Simulation summary

Formula & Space group & System & Theory & Remark & Result \\
\hline
amorphous WO3 with 4.1 OH/nm² (model of the native oxide on W) & - & reaction HfCp(OMe)3 → Hf(C5H5)(OMe)2* + OMe* (HfCp(OMe)3 = (cyclopentadienyl)trimethoxohafnium), 1.46 nm² cell & ωB97M-V//r2SCAN+rVV10 & r2SCAN+rVV10 missed its lab check on barriers; a lower path may exist; one patch of a glass that a learned potential made; other bonds change too & apparent activation energy relative to the separated reactants -1.49 eV \\
amorphous Si3N4, surface groups: 4.3 NH2/nm² + 4.3 NH/nm² & - & MoO2Cl2 adsorbed on a full inhibitor layer of 1,2-ethanedithiol (bound by ethanedithiol + NH2* → C2H5S2* + NH3; 3.4 per nm²), 1.16 nm² cell & r2SCAN+rVV10 & not checked against measurements; one patch of a glass that a learned potential made; the reference layer relaxed to a lower form; the slab has a lower form & adsorption energy of the intact molecule, negative when bound -0.70 eV \\
Si-doped polar orthorhombic HfO2 (Pca2₁) with Si on 6.25% of cation sites & - & (111) film at +1% biaxial strain, one quasi-random Hf30Si2O64 cell, uniform polarization reversal with oxygen crossing the cation planes, through Pbcm & HSE06 on r2SCAN+rVV10 geometries & - & calculated band gap (at the transition state) 5.63 eV \\
CuAl & No. 12 & 0.2 at.% excess Al, cell with β = 125° & r2SCAN + transition-state theory with r2SCAN vibrations & this method missed its lab check on diffusion in compounds; leaves out a mechanism that could be faster; a lower path may exist & diffusion activation energy Q of Al in the c direction at 300 °C (net atomic transport, not tracer) 1.91 eV; log₁₀(Dc / cm² s⁻¹) for net Al transport at 100 °C (non-tracer) -26.5; log₁₀(Dc / cm² s⁻¹) for net Al transport at 300 °C (non-tracer) -17.8; log₁₀(Dc / cm² s⁻¹) for net Al transport at 400 °C (non-tracer) -15.3; c-axis diffusion prefactor D0 for net mass transport of Al (non-tracer) 0.1 cm²/s; Va of D_Al parallel to the c-axis (net-transport diffusivity, not tracer) -0.29 atomic volumes \\
indium monoarsenide (InAs) & - & In-site vanadium, in the growth that favours it most, with chemical potentials relative to the elements of -1.36 eV for V and -0.72 eV for In & r2SCAN+rVV10 with HSE06 band edges & not checked against measurements & defect formation energy at the valence band maximum (q = +2) 1.82 eV; defect formation energy at the valence band maximum (q = 0) 1.24 eV; defect formation energy at the valence band maximum (q = -1) 2.31 eV; ΔHf (EF = E_VBM + Eg/2) 1.24 eV \\
the reaction CNH* → NH* + C* on Sc/Si-terminated ScSi(010) (axes c < a < b) & - & - & optB88-vdW//rev-vdW-DF2 & the same calculation in rev-vdW-DF2 missed its lab check; the program warned about an electronic state & activation energy (Ea) relative to the adsorbed reactant state 1.09 eV \\
hafnium zirconate (HfZrO4) & No. 7 & H_i defect, polar orthorhombic phase, Hf and Zr in alternate (001) planes, charge -1 & r²SCAN & - & atoms-in-molecules (AIM) charge of one zirconium atom 1.9 Å from the defect's center 2.59 e; atoms-in-molecules (AIM) charge of one hafnium atom 2.0 Å from the defect's center 2.60 e; avg. Bader charge (2 O sites, 2.1 Å from defect center) -1.33 e; avg. Bader charge (3 O sites, 2.3 Å from defect center) -1.32 e; atoms-in-molecules (AIM) charge of one oxygen atom 2.5 Å from the defect's center -1.35 e; avg. Bader charge (2 Hf sites, 2.6 Å from defect center) 2.65 e \\
isolated Ir adatom at the A-type step (square microfacet) of Co(0001) & - & - & transition-state theory on RPBE & the same calculation in r2SCAN+rVV10 missed its lab check on barriers & terrace diffusion hop rate per path at 25 °C 1.5e+10 s⁻¹; terrace diffusion hop rate per path at 100 °C 3.8e+10 s⁻¹ \\
wurtzite GaN & P63mc & Ge on Ga's site next to interstitial N, charge 0, Cs symmetry, local vibrational mode: the 2nd highest of 5, mostly of atoms other than the defect's N & r²SCAN & - & harmonic vibrational wavenumber 933 cm-1; harmonic frequency ω with nitrogen-15 substituted for the defect's nitrogen-14 atom 931 cm-1; vibrational frequency in the harmonic approximation with an N at 1.43 Å from the defect's N labeled as ¹⁵N rather than ¹⁴N 906 cm-1 \\
gaseous TiCl(OH)2⁻ & - & triplet, anion of: chlorodihydroxotitanium & ωB97X-D3(BJ) & a ground state's spin is unsure & zero-point vibrational energy (ZPVE) 0.673 eV; smallest harmonic wavenumber 95 cm-1; maximum harmonic vibrational wavenumber 4001 cm-1 \\
amorphous InGaZnO_x (In/Ga/Zn molar ratio 4/1/1) & - & O atom (bonded to 3 In and 1 Zn; 2.81 Å from the defect) at an O vacancy holding one H (charge -1; as H on metal; the missing O was bonded to 3 In and 1 Zn; nearest metals Zn at 1.6 Å, In at 2.1 Å, In at 2.2 Å, In at 3.6 Å and In at 3.7 Å) & HSE06 on r2SCAN geometries & such values missed their lab check; a learned potential made the glass; it may ionize in a larger cell; metals trap two of the electrons, and in HSE06 such forms are almost never as stable as charge +1; includes a lasting rearrangement of the glass & ¹⁷O quadrupolar coupling constant C_Q 4.61 MHz \\
bare TiN(100) & - & surface N atom (bonded to 5 Ti, and to Al of the adsorbate; 0.1 Å above the adsorbate-free surface's top heavy atom) beside intact adsorbed AlMe2Cl, coverage 0.86 per nm² & r2SCAN on r2SCAN+rVV10 geometries & - & Bader effective charge of nitrogen in the ground state -2.02 e; final-state Bader charge of N, including the core-hole charge -1.64 e \\
gaseous Pt(CO)3(NH3)⁻ & - & doublet, in loosely held pieces, anion of: amminetricarbonylplatinum & ωB97X-D3(BJ) & - & q_Hirshfeld(Pt) -0.02 e; unpaired spin population on platinum from Hirshfeld analysis 0.18 \\
zinc-blende GeSi & No. 216 & Be_Ge defect, ordered model, charge -2, no free-carrier scattering, 1e20 defects/cm³ & PBEsol (partly with r2SCAN force constants) + T-matrix and Boltzmann transport & the same calculation in r2SCAN missed its lab check on dopants that give free carriers; from a small supercell, whose images affect the defect strongly; the real, disordered material conducts heat much less well & κL at 200 K 99.1 W/(m·K); κL at 400 K 53.8 W/(m·K); κL at 600 K 37.0 W/(m·K) \\
(La, Sc) co-doped Ruddlesden-Popper Sr3Ti2O7 (1 La on Sr sites and 1 Sc on Ti sites per 2 formula units) & - & lowest arrangement found, stress-free, space group P1, the ideal Ruddlesden-Popper cell's axes a ≤ b, single domain at 0 K and fixed strain & r2SCAN+rVV10 with PBEsol's Born charges and ε∞ & this method missed its lab check; the cell is polar, so this may be a frozen ferroelectric's response & orientationally averaged static dielectric constant 58.2; a-axis static dielectric constant 88.4; static relative permittivity along the b axis 62.4; static dielectric constant along c 23.8 \\
elementary step Mo(NH)I2* → Mo(NH)I* + I* on β-Mo2N(001) (Mo/N termination) & - & - & optB88-vdW//rev-vdW-DF2 & the same calculation in rev-vdW-DF2 missed its lab check; the program warned about an electronic state & activation energy (Ea) relative to the adsorbed reactant state 0.06 eV \\
bulk CaF2 crystal & Fm-3m & etch reaction CaF2(s) + 2 Hacac(g) → Ca(acac)2(g) + 2 HF(g) & ωB97M-V//r2SCAN+rVV10 & only r2SCAN+rVV10 has a lab check's verdict & ΔE_overall per atom removed 3.27 eV \\
amorphous Ga2O3 & - & O atom (bonded to 3 Ga at 1.86 to 1.97 Å), defect-free, quenched sample 3 & LAK on r2SCAN geometries & such values missed their lab check; a learned potential made the glass & ¹⁷O quadrupolar coupling constant C_Q 5.58 MHz \\
tetragonal (P42/nmc) ZrO2 with Al on 12.5% of the cation sites and compensating vacancies on 3.12% of the O sites, with the dopants filling adjacent cation planes in turn, normal to the polar phase's b axis & - & stress-free, Zr28Al4O62 cell & PBEsol & not checked against measurements & minimum pseudocubic lattice parameter 5.020 Å; intermediate axis length of the pseudocubic unit cell 5.063 Å; largest pseudocubic lattice parameter 5.124 Å \\
bare NiAl(110) & - & surface Al atom (bonded to 6 Ni and 2 Al, and to Cl of the adsorbate; 0.2 Å above the adsorbate-free surface's top heavy atom; one of 4 alike) beside intact adsorbed WCl5, coverage 1.08 per nm² & r2SCAN+rVV10 & - & smallest bond length d(Al–Ni) 2.49 Å; longest Al–Ni bond 2.64 Å; minimum bond distance r_min(Al–Al) 2.86 Å; largest bond length d(Al–Al) 2.90 Å; surface–adsorbate Al–Cl bond length 2.33 Å \\
polar orthorhombic (Pca21) Hf0.5Zr0.5O2 with Mg on 6.25% of the cation sites and compensating vacancies on 3.12% of the O sites & - & (111) film at +2% biaxial strain, one quasi-random Hf15Zr15Mg2O62 cell, single domain, axis 1 the long one and 3 along the polarization as counted from fluorite & LDA & not checked against measurements & stiffness coefficient C44 70 GPa; stiffness coefficient C55 65 GPa; stiffness coefficient C66 92 GPa \\
CH2OH* dissociation to CH2* + OH* on NiSi2(111)-Si & - & - & r2SCAN+rVV10//rev-vdW-DF2 & the same calculation in rev-vdW-DF2 missed its lab check & activation energy (Ea) relative to the adsorbed reactant state 0.90 eV \\
Sr4Ti3O10 in the Ruddlesden-Popper structure & - & (001) film at 0% biaxial strain, space group Cmce & r2SCAN+rVV10 & not checked against measurements; its symmetry isn't settled & O contribution to the valence band maximum 0.98; fractional contribution of titanium to the conduction band edge 0.95 \\
aminated monoclinic HfO2(001), with 3.8 bridging NH2 and 3.8 bridging OH per nm² & - & surface N atom (bonded to H and 2 Hf, and to Mo of the adsorbate; level with the adsorbate-free surface's top heavy atom) beside the adsorbed product of the step N-H* + MoO2Cl2 → N-MoO2Cl* + HCl, coverage 0.95 per nm² & PBEsol ΔSCF on r2SCAN+rVV10 geometries & its lab check passed, but had no case like this; the surface is metastable, as it has a lower form; the product may have lower forms & N 1s binding energy (referenced to the vacuum level of the adsorbate-free surface, calibrated to one measured line) 401.23 eV \\